{"formula": "Au2Ga2ScY", "case": "(11-20)-oriented film, ca. 9 Å thick, outermost gold exchanged for copper", "xc": "hybrid DFT (HSE06)", "work function Φ [eV]": 4.12}
{"formula": "hexagonal Ge2V (11-20)", "sg": "P6222", "case": "thickness t = 4.0 Å", "xc": "hybrid DFT (HSE06)", "work function Φ [eV]": 4.51}
{"formula": "monoclinic NiS6Ta2", "sg": "C2/m", "case": "two-dimensional structure, layer count 2", "xc": "BEEF-vdW", "work function Φ [eV]": 5.83}
{"formula": "orthorhombic GaOTi3 (110)", "sg": "Cmcm", "case": "thickness t = 5.9 Å", "xc": "DFT-PBEsol", "work function Φ [eV]": 3.58}